Calculations on a top Zr atom (originally bonded to 6 F) carrying 4 hfac (the surface has 4 F fewer) on ZrF4 in amorphous form (1.39 nm² slab cell) with r2SCAN+rVV10 (remark: a state may be metastable; crowded by its periodic images; one site of one small amorphous model) yield a Bader charge on Zr of 2.83 e, a summed ligand Bader charge of -2.66 e, a Δz of the Zr atom (positive outward) of 1.57 Å, a d_min(Zr–surface) of 2.13 Å and a number of remaining Zr–surface bonds of 2. With r2SCAN+rVV10, we obtain for a top Zr atom (originally bonded to 6 F; already out on the surface, 6.4 Å from its lattice site) carrying 4 tfac (the surface has 4 F fewer; tfac = trifluoroacetylacetonate) on fluorinated m-ZrO2(-111) with 18.0 F/nm² (surface: rebuilt, cell area: 1.33 nm²) (remark: a state may be metastable; crowded by its periodic images; includes a rearrangement of the surface; the surface has many rebuilt forms, and lower ones may exist; the surface is metastable, as it has a lower form) a Bader charge on Zr of 2.77 e, a summed ligand Bader charge of -2.53 e, a Δz of the Zr atom (positive outward) of 0.45 Å, a d_min(Zr–surface) of 2.11 Å and a number of remaining Zr–surface bonds of 1.